Formula & Symmetry & System & Theory & Remark & Result \\
\hline
Cu8SnGe & P422 & +0.5% uniaxial strain along [110] & mBEEF & - & near-Fermi-level density of states (DOS, window half-width ≈ 0.2 eV) 0.244 states/eV per atom \\
FeCoPtPd & Pmmm & - & PBEsol+SOC & - & near-Fermi-level density of states (DOS, window half-width ≈ 0.2 eV) 0.748 states/eV per atom; max. atomic spin moment m$_s$ 2.970 μ_B; maximum absolute local orbital moment 0.091 μ_B \\
Lu$_2$InGa & P4/mmm & - & TM & doubtful & near-Fermi-level density of states (DOS, window half-width ≈ 0.2 eV) 0.565 states/eV per atom; Fermi-surface average of v$_F$ 4.588 10⁵ m/s \\
SnZrSe$_2$Te$_2$ & Cm & (100) plane strained biaxially by -2.4% & LDA & - & near-Fermi-level density of states (DOS, window half-width ≈ 0.2 eV) 0.267 states/eV per atom \\